CHC(ads) → CH(ads) + C(ads) on Ru(0001) by r²SCAN+rVV10//rev-vdW-DF2 (remark: the same calculation in rev-vdW-DF2 missed its lab check) → activation barrier relative to the adsorbed reactant 1.07 eV
gas-phase dissociative ionization e⁻ + AlCl2(OSiMe3) → AlCl2⁺ + OSiMe3 + 2 e⁻ by B2GP-PLYP-D3(BJ)//ωB97X-D3(BJ) (remark: not checked against measurements) → 0 K thermochemical limit for the reaction 13.60 eV
lone Au atom on substrate-free pristine single-layer graphene by HSE06+rVV10 on r²SCAN+rVV10 geometries (remark: not checked against measurements) → through-sheet diffusion barrier from where the atom lands 11.15 eV
bare Si(100) in the p(2×2) buckled-dimer reconstruction, surface Si atom (bonded to 3 Si, and to N of the adsorbate; 0.5 Å below the adsorbate-free surface's top heavy atom) beside intact adsorbed benzotriazole, adsorbate coverage of 0.85 per nm² by PBEsol ΔSCF on r²SCAN+rVV10 geometries (remark: its lab check passed, but had no case like this) → binding energy E_b of the silicon 2p3/2 level with respect to the vacuum level of the surface without adsorbates (calibrated to one measured line) 105.16 eV, Si 2p3/2 CLS relative to the substrate component 0.82 eV
amorphous InGaZnO4, In atom (bonded to 6 O; 3.53 Å from the defect) at interstitial H (charge -1; as a hydroxyl; nearest metals Ga at 2.2 Å, Ga at 2.5 Å, Ga at 2.7 Å, Zn at 2.8 Å and In at 3.0 Å) by r2SCAN (remark: not checked against measurements; a learned potential made the glass; metals trap two of the electrons, and in HSE06 such forms are almost never as stable as charge +1; includes a lasting rearrangement of the glass; without the cell's charged background, about 0.2 eV higher per unit of positive charge; with the core hole its sign may differ) → ΔE_B(In 1s, initial state) with respect to the pristine-film In average -0.28 eV, In 1s binding energy shift without final-state effects, relative to the same atom in the absence of the defect -0.07 eV
transformation of HF plus SiF2(GeH3)2 into SiF3(GeH3) plus GeH4 under aqueous conditions, undissociated species, c = 1 mol/L, pure H2O as implicit solvent only by LC-ωPBE-D3(BJ)/SMD//B3LYP-D4 (remark: checked against only a few measurements; the continuum hydrates HF too weakly) → Gibbs free energy of reaction at 25 °C -129.9 kJ mol⁻¹
(101) surface of α-cristobalite SiO2 with a single-silanol density of 4.9 nm⁻², Si atom (in C2H6NSi; bonded to H, N and C, and to O of the surface) of the adsorbed product of the step O-SiH(NMe2)2* → O-SiH(NMeCH2)* + HNMe2 (earlier: SiH(NMe2)3 binds at O-H and loses NMe2 as HNMe2), adsorbate coverage of 0.61 per nm² by PBEsol ΔSCF on r²SCAN+rVV10 geometries (remark: its lab check passed, but had no case like this; the product may have lower forms) → binding energy E_b of the silicon 2p3/2 level with respect to the vacuum level of the surface without adsorbates (calibrated to one measured line) 107.45 eV, Si 2p3/2 CLS relative to the substrate component -0.96 eV
the intermediate in the aqueous cleavage of the Si-Cl bond of Si(OSiH3)2(OH)-Cl (a cluster model of SiO2 with leftover Cl) by water, 3 further explicit waters, in pure water, associative path; at this point: adduct by ωB97M-V/SMD//B3LYP-D4 → Si(central)–Cl(leaving) Wiberg index 0.49, partial charge on the central Si from IAO population analysis 1.80 e, leaving-chlorine IAO charge -0.59 e
TiSi2 [Fddd], S trapped at a vacancy of Ti, S next to 4 Ti and 6 Si, one Si atom moved from its own site to a site of Ti, including the vacancy's formation, S taken from H2S with release of H2, removed Ti referred to the pure element by r2SCAN (remark: not checked against measurements) → solution energy without ZPE correction 4.42 eV, ZPE-corrected solution energy 4.32 eV
beta-silicon nitride [No. 176], H_i–Si_N pair, energetically preferred configuration in each charge state by HSE06 (remark: the pair may not be bound; not checked against measurements) → shift of the defect formation energy on -1.5% hydrostatic volume change, q = +2, Fermi level pinned at the valence band maximum 436 meV, shift of the defect formation energy on +1.5% hydrostatic volume change, q = +2, Fermi level pinned at the valence band maximum -434 meV, E_form(ε_biax = -2%) − E_form(ε_biax = 0), (001) plane, q = +2, E_F = E_V 1440 meV, E_form(ε_biax = +2%) − E_form(ε_biax = 0), (001) plane, q = +2, E_F = E_V -1528 meV, ΔE_form (-1% strain, uniaxial stress ∥ [100], q = +2, E_F at VBM, most stable orientation) 213 meV, ΔE_form (+1% strain, uniaxial stress ∥ [100], q = +2, E_F at VBM, most stable orientation) -217 meV
beta-Ga2O3 [C2/m], Hg on Ga's site, on the Ga site with 6 O neighbours at a mean 2.00 Å, net spin 2 μB at charge +1 and 1 μB at charge 0 by DD-r²SCAN → mass-weighted atomic displacement between the relaxed +1 and 0 charge states 2.06 amu^½ Å, largest single-atom relaxation between charge states +1 and 0 0.19 angstrom
polar orthorhombic (Pca21) Hf0.5Zr0.5O2, (001) film at +3% biaxial strain, one quasi-random Hf16Zr16O64 cell, single domain, axis 1 the long one and 3 along the polarization as counted from fluorite by r2SCAN (remark: not checked against measurements) → stiffness matrix element C44 81 GPa, stiffness matrix element C55 36 GPa, stiffness matrix element C66 82 GPa